DFT results

Formula & Symmetry & Case & observed & Method & Remark & Result \\
\hline
Pt$_3$TeS$_2$Se$_3$ & - & 2D form & - & DFT-PBEsol & doubtful: the cell and its end members may not have kept one structure & enthalpy of mixing from the two-dimensional end members PtSSe and PtTeSe of the same structure type -6.187 meV atom⁻¹ \\
ordered Bi$_2$Se$_{1.5}$Te$_{1.5}$ & Cm, monoclinic & neutral Se on the Bi site (Se$_\text{Bi}$) (site 1 of 4), supercell size: 30 atoms & - & r2SCAN+D3(BJ) & doubtful & total magnetization of the cell 0.333 Bohr magnetons; largest atomic spin magnetic moment 0.088 Bohr magnetons \\
ordered BaHf$_{0.5}$Zr$_{0.5}$O$_3$ & P4/mmm, tetragonal & Cd dopant on a Ba site (Cd$_\text{Ba}$), 1 out of 8 & - & DFT-PBE & - & cell parameter a 4.212 Å; c-axis lattice parameter 8.438 Å; avg. dopant–NN distance (12 neighbors) 2.933 Å; relative change in volume per atom -0.167 % \\
Ga$_3$AsSb$_2$ & I-4m2, tetragonal & (1 0 0) slab, 4.2 Å thin film & - & hybrid DFT (HSE06) & - & IP 5.2 eV \\
BiSnSbTe$_4$ & R3m, rhombohedral & 2D form, 1-layer slab & - & HSE03 & - & calculated bandgap 0.8 eV \\
Al$_4$ZnPd & R-3m, rhombohedral & Ga dopant on a Zn site (Ga$_\text{Zn}$), 1 out of 4 & - & PET-OMAD-S (machine-learned potential) & - & substitutional energy -0.1 eV \\
ordered Hg$_{0.75}$Zn$_{0.25}$Se$_{0.5}$Te$_{0.5}$ & P1, triclinic & neutral Te on the Zn site (Te$_\text{Zn}$), 32-atom supercell, elemental reference states & - & WC & doubtful: it includes the strain energy of another functional's geometry & ΔE$_f$ 2.0 eV \\
NbTa$_5$C$_3$ & P1, triclinic & neutral missing Ta atom (v$_\text{Ta}$) (site 2 of 5), 36-atom supercell, elemental reference states & - & MACE-MPA-0 (machine-learned potential) & - & ΔE$_f$ 4.4 eV \\
ordered MgSi$_{0.25}$Ge$_{0.75}$N$_2$ & P1, triclinic & - & - & DFT-PBE & - & m$_h$* (harmonic average over directions) 1.809 m_e; mixing enthalpy with respect to Pna21 MgGeN$_2$ and Pna21 MgSiN$_2$ 4.134 meV atom⁻¹ \\
HfN (hafnium nitride) & P6$_3$/mmc, hexagonal & (10-10) slab, 10.9 Å thin film & HfN (Fm-3m): work function 3.7 eV & DFT-PBEsol & - & electron work function 3.2 eV \\
diamond (carbon) & - & - & band gap 5.48 eV (diamond, CVD) & mBJ & - & calculated width of the largest electronic gap close to E$_F$ 4.946 eV; calculated occupied-unoccupied gap 4.946 eV \\
In$_5$NP$_2$As$_2$ & R3m, rhombohedral & - & - & PET-OMat-S (machine-learned potential) & - & mean atomic volume 25 A^3/atom \\